orthorhombic LiGaSi2O6 [Aea2, #41] by r²SCAN => crystallographic density Dx 2.92 g cm⁻³, energy relative to competing phases 27 meV per atom, cohesive energy (E_coh) 5.78 eV/atom
trigonal K2PtC2 [P-3m1, #164] by r²SCAN+rVV10 => crystallographic density Dx 4.26 g cm⁻³, energy relative to competing phases -35 meV per atom, cohesive energy (E_coh) 4.82 eV/atom
hexagonal KH3PO4Cl [P63mc, #186] by r²SCAN+rVV10 => crystallographic density Dx 2.28 g cm⁻³, energy relative to competing phases 41 meV per atom, cohesive energy (E_coh) 4.15 eV/atom
trigonal CsGeIO6 [P312, #149] by r²SCAN+rVV10 => crystallographic density Dx 4.78 g cm⁻³, energy relative to competing phases 38 meV per atom, cohesive energy (E_coh) 3.81 eV/atom
B20 CoSi [P213] by r²SCAN => crystallographic density Dx 6.86 g cm⁻³, cohesive energy (E_coh) 5.18 eV/atom, DOS at the Fermi level 0.144 per eV per atom [measured: density = 6.56 g/cm³ (300 K)]
tetragonal NaBiCu2F8 [I422, #97] by r²SCAN => crystallographic density Dx 5.53 g cm⁻³, energy relative to competing phases -11 meV per atom, cohesive energy (E_coh) 3.82 eV/atom
monoclinic Ni5CuB4 [C2/m, #12] by GGA-PBE => crystallographic density Dx 7.56 g cm⁻³, energy relative to competing phases 20 meV per atom, cohesive energy (E_coh) 5.46 eV/atom, DOS at the Fermi level 0.39 per eV per atom
rhombohedral Pb2Ge5O12 [R-3, #148] by r²SCAN+rVV10 => crystallographic density Dx 5.86 g cm⁻³, cohesive energy (E_coh) 4.88 eV/atom
triclinic Gd2OsO7 [P-1, #2] by r²SCAN => crystallographic density Dx 7.09 g cm⁻³, energy relative to competing phases 74 meV per atom, cohesive energy (E_coh) 5.91 eV/atom
orthorhombic CsCuNiF6 [Imma, #74] by r²SCAN+U => crystallographic density Dx 4.63 g cm⁻³, energy relative to competing phases -7 meV per atom, DOS at the Fermi level 0.08 per eV per atom
Ti2ClF7 [Cm] by r²SCAN+rVV10 => crystallographic density Dx 2.99 g cm⁻³, cohesive energy (E_coh) 5.16 eV/atom
monoclinic NaLi2B2O4F [C2/c, #15] by r²SCAN => crystallographic density Dx 2.45 g cm⁻³, cohesive energy (E_coh) 5.48 eV/atom
monoclinic Li5MnCl7 [P2/m, #10] by r²SCAN+U+rVV10 => crystallographic density Dx 2.31 g cm⁻³
PdTeS [Pc] by r²SCAN => crystallographic density Dx 6.05 g cm⁻³, energy relative to competing phases 36 meV per atom, cohesive energy (E_coh) 3.41 eV/atom
cubic Na2MoO3(SeO3) [P213, #198] by r²SCAN+U => crystallographic density Dx 3.63 g cm⁻³, energy relative to competing phases -14 meV per atom
cubic Ba2BiTaO6 [Fm-3m, #225] by r²SCAN => crystallographic density Dx 7.93 g cm⁻³, energy relative to competing phases 25 meV per atom, cohesive energy (E_coh) 5.89 eV/atom
TlFeCl4 [P21/m] by r²SCAN+U+rVV10 => crystallographic density Dx 4.01 g cm⁻³
CdI2-type SiS2 by r²SCAN+rVV10 => crystallographic density Dx 2.79 g cm⁻³, energy relative to competing phases 98 meV per atom, cohesive energy (E_coh) 4.31 eV/atom [measured: SiS2 (Ibam): density = 2020 kg/m³ (298 K), cohesive energy = 4.21 eV per atom (heats of formation)]
triclinic Li9Fe5O14 [P1, #1] by r²SCAN+U => crystallographic density Dx 3.93 g cm⁻³, energy relative to competing phases 22 meV per atom
rhombohedral LuYBi2 [R-3m, #166] by r²SCAN+rVV10 => crystallographic density Dx 9.36 g cm⁻³, energy relative to competing phases 1 meV per atom, cohesive energy (E_coh) 4.54 eV/atom, DOS at the Fermi level 0.12 per eV per atom
orthorhombic BeSiN2 [Pca21, #29] by r²SCAN => crystallographic density Dx 3.25 g cm⁻³, cohesive energy (E_coh) 5.91 eV/atom [measured: BeSiN2 (wurtzite, P63mc): density = 3.12 g/cm³ (pycnometric)]
FeB2O3F2 [C2] by r²SCAN+U => crystallographic density Dx 3.50 g cm⁻³, energy relative to competing phases 61 meV per atom
trigonal Na3Mn2ZnP3 [P3m1, #156] by r²SCAN+rVV10 => crystallographic density Dx 3.10 g cm⁻³, cohesive energy (E_coh) 3.01 eV/atom, DOS at the Fermi level 0.045 per eV per atom
monoclinic Li2CoO3 [C2/m, #12] by r²SCAN+U => crystallographic density Dx 4.20 g cm⁻³, energy relative to competing phases -10 meV per atom